Within HSE06 on r2SCAN geometries, vanadium-doped germanium (Fd-3m) with a substitutional dopant concentration of 6.8×10²⁰ cm⁻³ (1.56 at.%) (periodic dopants in charge state q = 0, undoped lattice parameters from r2SCAN, w/o SOC, CB edge taken as E_c(L)) (remark: not checked against measurements) is found to have a Fermi energy below the valence band edge for jellium doping of the pure host to the same hole density of 0.326 eV. An ordered monolayer of the phosphonic acid C4H11O3P (R-PO(OH)2 → RPO3* + H2, R = butyl) on (111) face of bare rhodium (3.22 × 10¹⁴ molecules/cm², 1 per cell) was studied in BEEF-vdW on rev-vdW-DF2 geometries (remark: this kind of calculation missed its lab check; such changes were mostly too negative), where its ΔΦ equals -0.51 eV. tungsten occupying one molybdenum site in a single layer of 2H-MoS2 in vacuum with both in-plane lattice constants reduced by 2% was studied in HSE06, where its lowest-energy charge state for a mid-gap Fermi level equals 0.00 e and its sole stable charge state equals 0.00 e. Within r2SCAN+rVV10, a loss peak (mostly the C-H stretch of CH3 bonded to N) in the infrared difference spectrum (after less before, reacting groups only, field normal to the surface, 20 cm-1 line width) of the step N-Hf(NH2)(NMe2)2* + NH3 → N-Hf(NH2)2(NMe2)* + HNMe2 (earlier: Hf(NMe2)4 binds at N-H and loses NMe2 as HNMe2, then NH3 replaces the grafted group's NMe2 with NH2, releasing HNMe2) on β-Si3N4(0001) surface terminated with 6.0 NH2 and 6.0 NH per nm² (cell area 1.5 nm²) (remark: not checked against measurements; the product may have lower forms) is found to have an integrated IR intensity of a single line as high as the loss peak, per cell of 14 km/mol. Within binary-encounter-Bethe (BEB) theory on G0W0 levels//ωB97X-D3(BJ), gaseous PO(OH) (name: hydroxooxophosphorus) (remark: not checked against measurements) is found to have a total EI cross section (12 eV) of 0.0530 Å², a total EI cross section (15 eV) of 0.504 Å², a total EI cross section (20 eV) of 1.77 Å², a total EI cross section (30 eV) of 3.78 Å², a total EI cross section (50 eV) of 5.66 Å² and a total EI cross section (70 eV) of 6.25 Å². Within TASK, Al2O3/GaN(0001) with Ga_Al near the interface (amorphous Al2O3 on GaN(000-1) (N face), interface no. 2, 1.1 Å from the interface into the Al2O3, nearest neighbours 1 N + 4 O) (remark: one site in one model; shallow levels aren't counted) is found to have a stable charge state q for E_F anywhere in the GaN band gap of 0.00 e. The reaction S-H* + Si2Cl6 → S-Si(SiCl3)Cl2* + HCl (first ligand exchange; SiCl3 = trichlorosilyl) on SH/H-terminated Ge(100)-(2×1), one of each per dimer, with all SH groups on the same side of the dimer row (1.28 nm² surface cell) was studied in ωB97M-V//r2SCAN+rVV10 with a CCSD(T) cluster correction (remark: not checked against measurements), where its adsorption energy prior to reaction, negative for binding equals -0.48 eV, its reaction energy ΔE, separated reactants → separated products equals 0.08 eV, its reaction energy from separated reactants to adsorbed products, before desorption equals 0.10 eV and its energy of desorption of the gaseous product equals -0.02 eV. Within HSE06, the Si_Ga-Fe_Ga associate in hexagonal gallium nitride (charge +1, spin 5/2, about C1 symmetry, nucleus: Ga with 4 N at 1.94 to 1.96 Å, 3.2 Å from the atom with the most spin) is found to have a spin-up minus spin-down electron count in the atom's Voronoi cell of 0.009 electrons, a net s-electron spin within the atom's projector augmented-wave sphere of 0.002 electrons, a p contribution to the site's PAW-sphere spin magnetisation of 0.005 electrons and a d-projected spin magnetization within the atom's PAW sphere of 0.004 electrons. An O atom (bonded to 2 Ga and 1 Zn; 3.44 Å from the defect) at interstitial H (charge -1; as a hydroxyl; nearest metals Zn at 2.5 Å, Ga at 2.5 Å, Ga at 2.6 Å, Ga at 2.6 Å and Ga at 2.8 Å) in amorphous Ga-Zn oxide (Ga:Zn = 5:1) was studied in HSE06 on r2SCAN geometries (remark: such values missed their lab check; a learned potential made the glass; metals trap two of the electrons), where its ¹⁷O quadrupole coupling C_Q (eQV_zz/h) equals 5.60 MHz. Within r2SCAN, transport of a substitutional Mo atom with an accompanying vacancy on the Al sublattice along the Σ3 (112)[1-10] symmetric tilt grain boundary of CsCl-prototype IrAl (remark: not checked against measurements; not relaxed in its magnetic state) is found to have a segregation energy relative to the same defect in bulk IrAl (negative = favourable) of -0.57 eV. A Zn atom (bonded to 3 O; 3.89 Å from the defect) at interstitial H (charge +1; as a hydroxyl; nearest metals Zn at 2.3 Å, Zn at 2.5 Å, In at 2.6 Å, In at 2.9 Å and Zn at 2.9 Å) in amorphous In-Zn oxide (In:Zn = 1:3) was studied in r2SCAN (remark: such values missed their lab check; a learned potential made the glass; includes a lasting rearrangement of the glass), where its QCC C_Q for Zn-67 equals 54.7 MHz and its asymmetry parameter η of the electric field gradient tensor equals 0.13. Within RPBE//rev-vdW-DF2, *CHC(O)CCHCO → *CHC(O)CCHC + *O over Ir(100) is found to have an activation energy from the adsorbed reactant of 1.30 eV. Within r2SCAN, an O atom (bonded to 2 In and 1 Ga; 2.90 Å from the defect) at interstitial H (charge -1; as a hydroxyl; nearest metals Ga at 2.5 Å, Ga at 2.5 Å, In at 2.6 Å, In at 2.7 Å and In at 2.8 Å) in amorphous In-Ga-Zn oxide (In:Ga:Zn = 4:1:1) (remark: not checked against measurements; a learned potential made the glass; the structure isn't a minimum in HSE06; metals trap two of the electrons, and in HSE06 such forms are almost never as stable as charge +1; without the cell's charged background, about 0.2 eV higher per unit of positive charge; with the core hole its sign may differ) is found to have an initial-state oxygen 1s core-electron binding energy minus its mean value in the film without defects of -0.25 eV and an initial-state O 1s core-level shift (CLS) from the same atom's binding energy in the pristine structure of -0.20 eV. The Co_B defect in cubic boron nitride (charge -1, spin 3/2, about Td symmetry, nucleus: B with 4 N at 1.56 to 1.57 Å, 3.61 Å from the atom with the most spin, mean of 6 alike) was studied in HSE06 (remark: in a test radical the isotropic part was over 25% off the all-electron value), where its smallest-magnitude ¹¹B A-tensor principal component equals -0.62 MHz, its middle ¹¹B hyperfine tensor eigenvalue (ordered by magnitude) equals -0.62 MHz, its boron-11 HFC principal value (largest in magnitude) equals 0.95 MHz and its core contribution to A_iso(¹¹B) equals 0.00 MHz. Within rev-vdW-DF2, Mo(PhMe)2 adsorbed on Mo(110) precovered with 9.1 CO per nm² (1.75 nm² cell) is found to have a smallest bond length between H of the adsorbate and Mo of the surface of 2.10 Å, a smallest bond length between C of the adsorbate and Mo of the surface of 2.26 Å, an intramolecular C–H bond length of the adsorbed species of 1.15 Å, a longest Mo-C bond length in the adsorbate of 2.34 Å and a longest C-C bond length in the adsorbate of 1.50 Å. an N vacancy near the interface of Si3N4 on the polar faces of Al0.25Ga0.75N (1.4 Å into the Al0.25Ga0.75N from interface 1, the metal face, (0001), of Al0.25Ga0.75N against Si3N4) was studied in HSE06 (remark: one site in one model; shallow levels aren't counted), where its stable charge state at the VBM of Al0.25Ga0.75N equals 3 e and its q (E_F at Al0.25Ga0.75N CBM) equals -1 e. Within r2SCAN, an O atom (bonded to 1 In and 2 Ga; 2.67 Å from the defect) at an O vacancy (charge 0; the missing O was bonded to 1 In and 2 Ga; nearest metals In at 1.5 Å, Ga at 1.8 Å, Ga at 2.5 Å, Ga at 3.0 Å and Ga at 3.6 Å) in amorphous InGaO_x (In/Ga = 1/1) (remark: such values missed their lab check; a learned potential made the glass) is found to have a ¹⁷O quadrupole coupling C_Q (eQV_zz/h) of 5.92 MHz and an asymmetry parameter η of the electric field gradient tensor of 0.39. Within PBEsol on HSE06 geometries, the Mg_Al-Mg_Al associate in α-alumina (space group R-3c, no. 167) (charge +1, spin 3/2, about C1 symmetry, nucleus: Mg with 6 O at 1.94 to 2.18 Å, part of the defect, 1.99 Å from the atom with the most spin) (remark: the ground state is unsure; the isotropic part lacks core polarization) is found to have an isotropic HFCC of magnesium-25 of 1.55 MHz and an axial component b of the ²⁵Mg hyperfine tensor (A_∥ = A_iso + 2b) of -0.18 MHz. Within rev-vdW-DF2//r2SCAN+rVV10, the reaction InCl(g) → InCl* (adsorption of a growth species) on clean AlAs(001)-c(4×4)β (1.28 nm² cell) (remark: not checked against measurements; a bond of the slab itself opens) is found to have an E_adsorption (negative means bound) of -0.64 eV. The Co_Y defect in YAG (YAG) was studied in DD-RSH-CAM (remark: the carriers may be the host's own; a charge may not be stable; a further charge may be stable; this method missed its lab check), where its max. stable charge state q equals 2 e. Vacancy-assisted diffusion of substitutional sulfur on oxygen sites in rhombohedral lanthanum aluminate (space group R-3c, no. 167) (path: the lowest for long-range travel, charge +2) was studied in r2SCAN (remark: rough, as the host's stress is far from linear; a rival form or path lies close; an unconfirmed saddle; not checked against measurements), where its ΔV_m (> 0 if the migration barrier rises under compression) equals 2.3 Å3, its slope of migration energy vs. tensile biaxial strain in the (001) plane equals -103 meV/%, its minimum strain derivative of the migration barrier over orientations, uniaxial stress along [100] (tensile strain positive) equals -86 meV/% and its highest change in migration barrier per unit tensile strain over all orientations, uniaxial stress along [100] equals 25 meV/%. Within LC-ωPBE-D3(BJ)/SMD//B3LYP-D4, the aqueous cleavage of the Si-N bond of Si(NHSiH3)2(NH2)-NH2 (a cluster model of silicon nitride) by water (helped by H3PO4) (3 further explicit waters, etchant at 1 mol/L, associative path) (remark: this method missed its lab check; another of the molecules may react from a side branch more easily; ωB97M-V's Si-N barriers are far below those from measured etch rates) is found to have an overall free-energy barrier ΔG‡ (25 °C, largest climb from the reactants or any earlier minimum) of 50.0 kJ/mol and a base-10 logarithm of the per-bond Eyring rate in s⁻¹ at 25 °C and an etchant concentration of 1 mol L⁻¹ of 4.0. An O atom (bonded to C, and to Ti of the surface) of intact adsorbed COS on bare TiN(100) (coverage 0.86 per nm²) was studied in r2SCAN ΔSCF on r2SCAN+rVV10 geometries (remark: not checked against measurements), where its O 1s binding energy shift relative to O bonded to C in gas-phase COS (work function of the adsorbate-free surface added) equals -6.41 eV, its O 1s BE shift, initial-state part (adsorbate-free surface WF added, reference: O bonded to C in gas-phase COS) equals -2.94 eV and its electronic relaxation part of the work-function-corrected oxygen 1s XPS shift vs. O attached to C in COS vapour (Φ of the adsorbate-free surface added) equals -3.47 eV. the reaction SiH2Cl2* → SiH2Cl* + Cl* on Ru/Si-terminated CsCl-type RuSi(110) precovered with 12.3 O per nm² (0.97 nm² cell) was studied in RPBE//rev-vdW-DF2 (remark: the surface itself rearranges; it may split as it lands; the layer has a lower arrangement that the search missed; the layer rearranges into a higher form than its reference, and a lower one may exist; the search may have missed a lower arrangement of the layer; may include a further rebuilding of the surface; only an estimate, as no saddle converged; the reactant is unbound in this method, so this means little), where its activation energy from the adsorbed reactant equals 2.79 eV. Within HSE06, the V_O + 2F defect close to the β-Ga2O3(-201)/amorphous Al2O3 interface (0.7 Å into the a-Al2O3 from interface 2) (remark: one site in one model; includes a wider rearrangement of the stack; not checked against measurements) is found to have a passivation energy gain relative to 2 free F atoms (positive = bound), for charge +1 both with and without the added atoms of 8.34 eV, a passivation energy gain relative to 2 free F atoms (positive = bound), for charge 0 both with and without the added atoms of 11.05 eV and a binding energy (positive if bound) relative to 2 free F atoms (Fermi level at the CBM of β-Ga2O3) of 11.05 eV. Within r2SCAN+rVV10, the band of the torsion of CH3 bonded to N (mixed with the motion of the slab's own bonds; 5 modes per cell) at the reacting site after the step Hf(NMe2)4 → Hf(NMe2)3* + NMe2* on bare AlN(10-10) (0.9 nm² cell) (remark: not checked against measurements; the product may have lower forms; less sure, as it couples to atoms that were held) is found to have an integrated IR absorption intensity per cell, polarised along the surface normal of 1.8 km/mol. The v_C-Mg_C associate in cubic diamond (carbon) (charge -1, spin 3/2, about C2h symmetry, nucleus: Mg with 6 C at 2.06 to 2.09 Å, part of the defect, 2.08 Å from the atom with the most spin) was studied in r2SCAN on HSE06 geometries (remark: the ground state is unsure), where its C_Q(²⁵Mg) equals 24.4 MHz and its spin-up minus spin-down electron count in the atom's Voronoi cell equals 0.108 electrons. Those unreacted Si-H bonds that were held in place (7 per cell) around the step Si-H* + AlMe3 → Si-AlMe2* + CH4 on Si(100)-(2×1):H with one H bonded to each Si of every dimer (cell area 1.2 nm²) was studied in finite-field PBEsol (remark: not checked against measurements; the product may have lower forms; each bond is taken as a local mode), where its integrated molar absorption coefficient summed over their IR stretching bands (after the step, field normal to the surface) equals 82 km/mol. Within r2SCAN, an As dangling bond (backed by two Ga and one As) with Se in place of the As near the interface of Al2O3 on As-terminated GaAs(001) (1.2 Å deep in GaAs, measured from interface 2, its As-terminated (001) bottom face adjoining Al2O3) (remark: one site in one model; shallow levels aren't counted) is found to have a stable charge state at the VBM of GaAs of 0.00 e and a q (E_F at GaAs CBM) of -2 e. Within r2SCAN+rVV10+SOC, Si substitutional at the Sn site of freestanding single-layer SnO (remark: an unsure charge correction; such values missed their lab check) is found to have a transition level ε(+2/+1) measured from the VBM of 1.16 eV, a transition level ε(+2/+1) measured down from the CBM of 2.24 eV and a Fermi-level position of the +2/+1 charge-state transition, with the vacuum level as zero of -4.70 eV. Within RPBE on rescaled r2SCAN geometries, a free-standing (11-20) slab, 0.2 nm thick, of Cu2Al3 (space group P-3m1, no. 164) (1-atom-thick layer) (remark: this method missed its lab check on elements' work functions) is found to have a work function Φ of 4.17 eV. Within PBEsol + non-self-consistent spin-orbit coupling on rescaled r2SCAN geometries, a free-standing (110) slab, 0.73 nm thick, of ditantalum silicide (space group I4/mcm, no. 140) (atomic layers: 7, termination: Ta on Si (both surfaces), as-cut outer layer spacing: 0.75 Å) is found to have a density of states at the Fermi level of 0.559 states/(eV atom).